DFT results

| crystal | space group | system | method | volume [Å³/atom] |
|---|---|---|---|---|
| Rh9Ta2Zr | P-3m1 | uniaxial strain ∥ [11-20]: +1% | HSE06 | 14.5 |
| Fr2CuAgTiTe4 | C222 | - | r²SCAN | 35.8 |
| LaCsTe2 | P63/mmc | - | LDA | 40.0 |
| Zn3PbS2Te2 | R3m | - | PBEsol | 26.0 |